Computed values

orthorhombic ScZrSi4 (Amm2, No. 38) was studied in r2SCAN, for the best-conducting or the mean polarisation, where its energy ħω_pl of the lowest plasma resonance (highest-conductivity or mean polarisation) equals 17.88 eV.

Within PBE, for the best-conducting or the mean polarisation, tetragonal Mg2Hg2In (I4mm, No. 107) (wavelength: 250, thickness: 10) is found to have an energy ħω_pl of the lowest plasma resonance (highest-conductivity or mean polarisation) of 9.36 eV.

Within r2SCAN, for the best-conducting or the mean polarisation, hexagonal ScCuSi (P63/mmc, No. 194) (remark: above a zero of ε1 at 0.96 eV that is too damped to count) is found to have an energy ħω_pl of the lowest plasma resonance (highest-conductivity or mean polarisation) of 16.07 eV.

hexagonal Cs3PtAu2 (P63/mmc, No. 194) was studied in r2SCAN+rVV10, for the best-conducting or the mean polarisation, where its energy ħω_pl of the lowest plasma resonance (highest-conductivity or mean polarisation) equals 4.71 eV.

Cr3Si-type Nb3Pt was studied in r2SCAN, for the best-conducting or the mean polarisation, where its energy ħω_pl of the lowest plasma resonance (highest-conductivity or mean polarisation) equals 13.95 eV.

cubic RuOsAl2 (Fm-3m, No. 225) was studied in r2SCAN, for the best-conducting or the mean polarisation, where its energy ħω_pl of the lowest plasma resonance (highest-conductivity or mean polarisation) equals 2.28 eV.

tetragonal Zr4TiTe4 (I4/m, No. 87) (wavelength: 633, thickness: 10) was studied in r2SCAN, for the best-conducting or the mean polarisation (remark: above a zero of ε1 at 1.75 eV that is too damped to count), where its energy ħω_pl of the lowest plasma resonance (highest-conductivity or mean polarisation) equals 18.71 eV.

Within r2SCAN, for the best-conducting or the mean polarisation, tetragonal LiAl3 (I4/mmm, No. 139) is found to have an energy ħω_pl of the lowest plasma resonance (highest-conductivity or mean polarisation) of 14.82 eV.